1. FeMn$_{5}$(151) surface in Cmmm: r2SCAN surface formation energy 2.00 J/m^2
2. VAlCa$_{2}$O$_{5}$(211) surface in Ima2: r2SCAN surface formation energy 1.53 J/m^2
3. ZnMoN2 in P63mc, (20-25) surface: r2SCAN surface formation energy 2.30 J/m^2
4. Li2Pt in P6/mmm, (30-31) surface: r2SCAN surface formation energy 0.93 J/m^2
5. InMgCuTe$_{3}$(11$\bar{2}$) surface in Cm: r²SCAN+rVV10 surface formation energy 0.52 J/m^2
6. LiAgF3 in Cmmm, (131) surface: r2SCAN (remark: may be polar) surface formation energy 0.44 J/m^2
7. HgCa$_{2}$Sb(111) surface in Amm2: r²SCAN+rVV10 surface formation energy 0.71 J/m^2
8. Mn$_{2}$YB$_{6}$(112) surface in Immm: r2SCAN surface formation energy 2.68 J/m^2